Calculated properties

* diamond cubic Si, titanium at a substitutional site, uncharged: r2SCAN + T-matrix and Boltzmann transport (remark: this method missed its lab check) defect concentration for a 10% reduction in lattice thermal conductivity at 300 K 3.8e+18 per cm³, defect concentration for a 50% reduction in lattice thermal conductivity at 300 K 7.8e+19 per cm³
* O impurity at the (20-21) symmetric tilt boundary with [1-210] tilt axis in hexagonal close-packed Ru, Γ = 1/0.72 atoms/nm²: RPBE (remark: only its sign in r2SCAN was checked against measurements) Δ(2γ_int) per solute atom in the Rice-Wang model, solute at its most stable site on either fracture surface (negative = embrittling) -3.11 eV
* amorphous oxide of Ga and Zn in the atomic ratio 1:1, Ga atom (bonded to 4 O at 1.81 to 1.91 Å), defect-free, melt-quenched sample 2: LAK on r2SCAN geometries (remark: such values missed their lab check; a learned potential made the glass) quadrupole interaction constant C_Q of the ⁷¹Ga nucleus 16.3 MHz
* Ga_Mo defect at a depth of 0.1 Å in Mo/Si-terminated tetragonal MoSi2(110): BEEF-vdW on rescaled rev-vdW-DF2 geometries (remark: the same calculation in rev-vdW-DF2 missed its lab check on pure metals) substitutional impurity formation energy (μ_Ga set by gaseous GaH3 minus 3/2 H2, μ_Mo by bulk solid Mo) -0.18 eV, energy change on moving the impurity to this site from an equivalent site 4.6 Å below the surface -3.07 eV